Calculations on the reaction Si-O + HCl → Si-Cl + H-O of one molecule with one Si-O bond in reduced-density amorphous SiO2 (for one representative 1.62 Å Si–O bond, attacked Si coordinated by 4 O, leaving O by 2 Si, Si–O–Si angle 123°) with PBE0-D3(BJ) on r2SCAN+rVV10 geometries (remark: not checked against measurements; the glass is a bond-switching model) yield an energy of the molecule beside the bond before it reacts (relative to the free gas and the empty glass) of -0.36 eV.

With DD-r2SCAN, we obtain for Co on Zn's site in wurtzite ZnO (P63mc) (net spin 4 μB at charge +1 and 3 μB at charge 0) (remark: such barriers missed their lab check, and real ones can be far lower) a classical capture barrier from the configuration-coordinate curves (electron capture at charge +1) of 0.26 eV, a Marcus capture barrier (electron capture at charge +1) of 0.25 eV, a classical capture barrier from the configuration-coordinate curves (hole capture at charge 0) of 0.07 eV and a Marcus capture barrier (hole capture at charge 0) of 0.07 eV.

With r2SCAN+rVV10, we obtain for rock salt Al0.67Sc0.33N with Ca on 4.17% of the cation sites and Ti on 4.17% of the cation sites (stress-free, one quasi-random Al28Sc16Ti2Ca2N48 cell) a volume per cation site of 19.31 Å³.

Calculations on Re on Ti's site in rutile TiO2 (P42/mnm) (net spin 2 μB at charge +1 and 3 μB at charge 0, in a metastable form at charge +1) with HSE06 (remark: the carrier changes its orbital on the way; depends on the cell's size; the host also self-traps holes; from an extrapolated curve; such barriers missed their lab check, and real ones can be far lower) yield a classical capture barrier from the configuration-coordinate curves (hole capture at charge 0) of 0.66 eV.

Calculations on a free-standing 3.11 nm thick (111) film of Ir (Fm-3m) (14 atomic layers, with 7.8 F atoms/nm² adsorbed in an ordered layer on the top face, 300 K, current along [10-1]) with PBEsol on rescaled r2SCAN geometries (remark: not checked against measurements) yield a ballistic conductance per width of 59.9 G₀/nm, a ballistic conductance per cross-sectional area of 1.50 ×10¹⁵ S/m², a ratio to the bulk's ballistic conductance per area of 0.733, a ratio to the bulk's conductivity (at the same constant relaxation time) of 0.549 and a ratio to the clean film's ballistic conductance (along the same crystal direction) of 0.853.

With transition-state theory on r2SCAN+rVV10, we obtain for a single Au adatom on Nb(100) (remark: this method missed its lab check on barriers) a rate per path of hopping in the easiest direction (25 °C) of 25 s⁻¹, a rate per path of hopping in the easiest direction (100 °C) of 3600 s⁻¹, a rate per path of hopping in the easiest direction (250 °C) of 1.1e+06 s⁻¹ and a rate per path of hopping in the easiest direction (400 °C) of 2.4e+07 s⁻¹.

Calculations on the reaction Zn* + 2 F* + 2 HCOOH(g) → Zn(HCOO)2(g) + 2 HF(g) at the added Zn atom (originally bonded to 5 F) on ZnF2(110) with one added ZnF2 unit (1.65 nm² cell) with RPBE//r2SCAN+rVV10 (remark: r2SCAN+rVV10 missed its lab check on which materials etch) yield an overall reaction energy per atom removed of 0.55 eV.

Calculations on the etch step *Al + *NH2 + HI(g) → *Al-I + NH3(g) (HI turning NH2 into NH3) on AlN(10-10) with all top-layer Al and N atoms singly terminated by NH2 and H, respectively (0.93 nm² surface cell) with r2SCAN+rVV10 yield a highest occupied level of the slab (before the step, relative to vacuum) of -5.28 eV, a lowest unoccupied level of the slab (before the step, relative to vacuum) of -1.13 eV, a highest occupied level of the slab (after the step, with any gaseous product gone, relative to vacuum) of -5.70 eV and a lowest unoccupied level of the slab (after the step, with any gaseous product gone, relative to vacuum) of -1.69 eV.

Calculations on the transition state in the aqueous cleavage of the Sn-O bond of Sn(OH)3-OSn(OH)3 (a cluster model of SnO2) by acid hydrolysis with H3O⁺ (2 further explicit waters, etchant at 1 mol/L, hydrolysis; at this point: Sn-O breaks) with ωB97M-V/SMD//B3LYP-D4 yield a Sn-O Wiberg bond order (bond to the leaving group) of 0.04.

Calculations on a surface Cu atom (bonded to 8 Cu, and to N and Si of the adsorbate; level with the adsorbate-free surface's top heavy atom) beside reacted trisilylamine (split into H8NSi3 (on Cu) and H (on Cu)) on bare Cu(100) (coverage 0.99 per nm²) with PBEsol ΔSCF on r2SCAN+rVV10 geometries (remark: its lab check passed, but had no case like this; other products may be lower) yield a core-level Cu 2p3/2 binding energy (from the Fermi level, calibrated to one measured line) of 932.76 eV and a core-level Cu 2p3/2 binding-energy shift (relative to the substrate's own line) of -0.05 eV.

Calculations on the second TS in the oxidation of the Si-Si linkage of the Si(SiH3)(OH)2-SiH3 Si cluster by anionic HO2⁻ in aqueous solution (6 further explicit waters, etchant at 1 mol/L, multistep oxidation; at this point: Si-O forms, Si-Si breaks, O-O breaks and H transfer) with B3LYP-D4/C-PCM yield a Si-Si distance (bond to the leaving group) of 2.451 Å and a magnitude of the imaginary frequency of 457 cm-1.

Calculations on the reaction WO2Cl2* → WO2Cl* + Cl* on Si-terminated tetragonal WSi2(112) precovered with 12.1 O per nm² (1.24 nm² cell) with RPBE//rev-vdW-DF2 (remark: the surface itself rearranges; the layer rearranges into a higher form than its reference, and a lower one may exist; an adsorbed state may be short-lived; it may split as it lands; the saddle has no imaginary mode on a rigid slab; may include a further rebuilding of the surface; the reactant is unbound in this method, so this means little) yield an activation barrier from the adsorbed reactant of 1.30 eV.

Calculations on anatase TiO2 with 1 Lu for Ti and 1 F for O in 16 formula units (lowest arrangement found, stress-free, space group Pm, the ideal anatase cell's axes a ≤ b) with PBEsol on r2SCAN+rVV10 geometries (remark: this method missed its lab check) yield an optical permittivity along a of 6.32, an optical permittivity along b of 6.53 and an optical permittivity along c of 5.94.

With r2SCAN-D4/SMD//B3LYP-D4, we obtain for the attack of HF2⁻, accompanied by NH4⁺, that cleaves the Sn–O bond of Sn(OH)3-OSn(OH)3 (a molecular model of SnO2) in water (extra explicit H2O: 3, etchant: 1 mol/L, preassociated, pathway: metal binds incoming ligand first) (remark: this method missed its lab check; the metal has fewer neighbors than in many solids, so may react far more easily than its film; the metal may hold too few waters; ωB97M-V's barriers on metals are below measured ones; forms with a further bridge, which can be much lower, were left out) a log10 of the Eyring rate per bond in s⁻¹ (25 °C, 1 mol/L of preassociated etchant) of 3.4.

Calculations on the zinc-nitrogen pair (Zn_Ga–N_O) in monoclinic Ga2O3 (charge +3, spin 1/2, on the Ga site with 4 O at a mean 1.84 Å and the O site with 3 Ga at a mean 1.91 Å, about Cs symmetry, nucleus: Ga with 4 O at 1.78 to 1.97 Å, 2.64 Å from the atom with the most spin, mean of 2 alike) with HSE06 yield a quadrupole coupling eQVzz/h of ⁶⁹Ga of 45.9 MHz, a field-gradient asymmetry η of 0.36, a net spin on the atom (in its Voronoi cell) of 0.011 electrons, a net s spin on the atom (in its PAW sphere) of 0.004 electrons, a net p spin on the atom (in its PAW sphere) of 0.007 electrons and a net d spin on the atom (in its PAW sphere) of 0.004 electrons.

Calculations on interstitial O in amorphous In-Ga-Zn oxide (In:Ga:Zn = 1:1:4) (at a site where it rests at charge 0 as a peroxide ion, with O bonded to Zn at 2.00 Å, In at 2.20 Å, and O bonded to Zn at 1.97 Å, Zn at 1.99 Å) with HISS (remark: a learned potential made the glass; not checked against measurements, and a related check on crystals missed; a single hole may be bound too weakly; one site in one model; includes a lasting rearrangement of the glass; a lower form of another sort isn't counted) yield a transition level below conduction band (0/-1) of 0.95 eV, a transition level below conduction band (-1/-2) of 1.78 eV, a transition level above valence band (0/-1) of 2.35 eV and a transition level above valence band (-1/-2) of 1.52 eV.

With RPBE//rev-vdW-DF2, we obtain for CH3CH2O on Rh(111) in the presence of preadsorbed Cp (1.9 × 10¹⁴ cm⁻²) (surface cell area 1.57 nm²) (remark: the same calculation in rev-vdW-DF2 missed its lab check on clean surfaces; the clean surface's cell may differ in width) a change in adsorption energy from the clean surface (positive if weaker) of 0.26 eV.

Calculations on HCOOH(ads) → COOH(ads) + H(ads) on Ru(0001) with 0.6 nm⁻² of preadsorbed para-cymene (1.59 nm² cell, cymene: p-cymene) with r2SCAN+rVV10//rev-vdW-DF2 (remark: the same calculation in rev-vdW-DF2 missed its lab check on clean surfaces' barriers) yield an activation barrier from the adsorbed reactant of 0.12 eV and a reverse activation barrier from the separately adsorbed products of 1.09 eV.

With r2SCAN, we obtain for interfacial Cu in the Ir(111)/bcc-Ta(110) coincidence-lattice supercell (interfacial solute density of one atom per 0.77 nm², 6:5 surface cells in coincidence at 19.5°, tantalum layer strained by 0.8% and -1.3%) (remark: this method missed its lab check; an idealized interface, with no sites tried inside the Ta; the conductor would break within itself first) a Rice-Wang change in the work of separation per solute atom (negative if embrittling) (solute on the Ir fracture surface) of -0.17 eV and a change in the work of separation per area (solute on the Ir fracture surface) of -0.04 J/m².

With r2SCAN, we obtain for Fe migration by the vacancy mechanism in Ti (P63/mmc) (on Ti's site, paired with a vacancy of Ti) a magnetic moment of Fe (in the lowest state) of 2.78 μB, a relaxation volume (in the lowest state) of -10.7 Å³ and a shortest Fe-Ti distance (in the lowest state) of 2.77 Å.

Calculations on the reaction Zn-O + HF → Zn-F + H-O of one molecule with one Zn-O bond in glassy Zn2SiO4 (one site picked for a low TS, d(Zn–O) = 2.01 Å, CN(attacked Zn) = 4 O, CN(leaving O) = 1 Si + 3 Zn, angles to the bond at O = 106°, 112°, 113°) with PBE0-D3(BJ) on r2SCAN+rVV10 geometries (remark: the same calculation in r2SCAN+rVV10 missed its lab check on reaction energies; a learned potential made the glass; other bonds change too; the search is unsure in glasses with a metal; the molecule falls apart with no barrier; includes a lasting rearrangement of the glass) yield a reaction energy (from the free gas and the empty glass, negative if favourable) of -1.06 eV.

With r2SCAN+rVV10, we obtain for In-Gd co-doped wurtzite AlN with 8.33% In and 8.33% Gd on the cation sites (0 GPa, Al40In4Gd4N48 quasirandom supercell, single configuration) an effective coordination number of N of 3.7 and a mean bond length of N of 1.921 Å.

With HSE06 on r2SCAN geometries, we obtain for an O atom (bonded to 3 In; 2.99 Å from the defect) at an O vacancy (charge +2; the missing O was bonded to 4 In; nearest metals In at 2.3 Å, In at 2.4 Å, In at 2.6 Å, In at 2.7 Å and Ga at 3.3 Å) in amorphous In-Ga-Zn oxide (In:Ga:Zn = 3:2:1) (remark: such values missed their lab check; a learned potential made the glass; the structure isn't a minimum in HSE06) a quadrupole coupling C_Q of ¹⁷O of 5.54 MHz.

Calculations on vacancy-compensated Al-doped Pca2₁ HfO2, Al on 12.5% of cation sites and vacancies on 3.12% of O sites (epitaxially strained to the (111) plane of the polar phase at 0% biaxial strain, in its own lowest-energy orientation, single Hf28Al4O62 SQS) with HSE06 on r2SCAN+rVV10 geometries (remark: not checked against measurements; a more distorted form of the stress-free polar phase is lower) yield a highest filled level relative to the polar Pca21 film's (aligned at the anions) of 0.00 eV and a lowest empty level relative to the polar Pca21 film's (aligned at the anions) of 0.00 eV.

With r2SCAN with half a core hole, we obtain for an O atom (neighbours Ga at 1.88 Å (which has 4 O), In at 2.18 Å (5 O), In at 2.25 Å (4 O), In at 2.34 Å (5 O); 2.6 Å from the defect) at an O vacancy (charge 0; the missing O was bonded to 3 In; nearest metals In at 1.9 Å, In at 2.0 Å, In at 2.6 Å, Ga at 2.7 Å and Ga at 3.2 Å) in amorphous InGaZnO_x (In/Ga/Zn molar ratio 2/1/3) (remark: such values missed their lab check; a learned potential made the glass) a shift of the onset of the O K-edge absorption (relative to the same atom without the defect) of -0.37 eV and a shift of the centroid of the O K-edge absorption (relative to the same atom without the defect) of -0.29 eV.

Calculations on a surface Si atom (bonded to 3 Si, and to C of the adsorbate; 1.9 Å below the adsorbate-free surface's top heavy atom) beside reacted ZnMe2 (split into CH3ClZn (with Cl from the slab, with no bond to the surface) and CH3 (on Si)) on Si(100)-(2×1), with one Cl on each dimer atom (coverage 0.85 per nm²) with r2SCAN on r2SCAN+rVV10 geometries (remark: other products may be lower) yield a Bader charge of Si (ground state) of 0.94 e and a Bader charge of Si (with the core hole, counting its charge) of -0.65 e.

Calculations on SnS-structured monolayer PbGeSSe with Ge and Se uppermost and Pb and S lowermost (polar initial guess, then relaxed) with LDA (remark: not checked against measurements) yield a calculated band gap of 1.0 eV.

With transition-state theory on RPBE//r2SCAN+rVV10, we obtain for the etch step CH3F(g) → CH3 (on 1 Al) + F (on 1 Al) (CH3F breaking its C-F bond) on bare Al(111) surface (1.10 nm² surface cell) (remark: not checked against measurements) a log10 of the rate of crossing the barrier in s⁻¹ (from the gas at 1 Torr, per free site, 25 °C) of -9.3, a log10 of the rate of crossing the barrier in s⁻¹ (from the gas at 1 Torr, per free site, 250 °C) of -3.8 and a log10 of the rate of crossing the barrier in s⁻¹ (from the gas at 1 Torr, per free site, 600 °C) of -0.6.

With PBE0-D3(BJ)/SMD//B3LYP-D4, we obtain for the reaction of NH2O⁻(aq) with the low-k SiOCH model cluster Si(OH)2F-CH3 that cleaves the Si–C bond (plus 3 explicit H2O, etchant conc. 1 M, proceeding associatively on a path other than the lowest found) (remark: this method missed its lab check) a Gibbs energy barrier at 25 °C (largest rise from the reactants or any minimum reached first) of 148.6 kJ/mol.

With RPBE, we obtain for Co/Fe(100) (single adatom) (remark: the same calculation in r2SCAN+rVV10 missed its lab check on barriers) a hopping diffusion barrier in the easiest direction of 1.080 eV and a barrier for exchange with a surface atom of 1.002 eV.

Calculations on thermal ALD of NiAl on Al-terminated NiAl(100) from Ni(dmap)2, then Al(CH3)3, then H2 (doses: 10 Pa for 2 s then 100 Pa for 10 s then 100 Pa for 10 s, with 5 s purges, dmap: 1-dimethylamino-2-propoxide) with a mean-field microkinetic model on RPBE//rev-vdW-DF2 (worse than guessing on published processes) (remark: this model missed its lab check; growth from the precursor alone may be false; the precursor already loosens a ligand as it lands; the model has no sink for the precursor's carbon, so any that stays limits growth; saturation is unsure, as dense layers rebuild the surface; no growth of NiAl, with solid C favoured; that may be false, as this functional puts deposition too far uphill) yield a net Al growth per cycle (200 °C) of 0.061 atoms/nm² and a net Ni growth per cycle (200 °C) of 0.061 atoms/nm².

Calculations on ZrSSe(Se-Zr-S)/SnSe2 on sliding AbC AcB → AbC BaC, ZrSSe on top and its atoms listed from the bottom (stacking order: bottom → top, anions: uppercase, in-plane lattices: strained to match) with r2SCAN+rVV10 (remark: not checked against measurements) yield a lattice constant of 3.773 Å, a biaxial strain of the SnSe2 layer of -1.11 %, a biaxial strain of the ZrSSe (Se-Zr-S from the bottom) layer of 1.07 %, a magnitude of the electrostatic potential step across a lone ZrSSe layer on this lattice of 0.092 V, a change in the electrostatic potential step (vacuum above minus below) of -111.4 mV and a switchable 2D polarization (half the magnitude of the change in the vertical dipole per area) of 0.493 pC/m.